Calculated properties

## (001)-oriented tetragonal Hf3Rh4Cd2 surface (space group No. 139)
r²SCAN+rVV10 results
work function Φ: 3.23 eV